First-principles data

Ru(0001), with a quarter layer of O in hcp hollows (2×2), recoil ejection of Ru from the surface, kick along the outward normal to the Ru atom, which has 10 Ru-Ru and 1 Ru-O bonds to the surface and lies 1.14 Å below the highest atom, 1.01 nm² cell at 0 K, one trajectory after a recoil of 9.66 eV by r2SCAN molecular dynamics -> Ru rise (t = 13.82 fs) 0.57 angstrom, Ru rise (t = 25.67 fs) 1.02 angstrom, Ru rise (t = 41.13 fs) 1.55 angstrom, Ru rise (t = 58.47 fs) 2.08 angstrom, Ru rise (t = 76.47 fs) 2.54 angstrom, Ru rise (t = 97.47 fs) 3.00 angstrom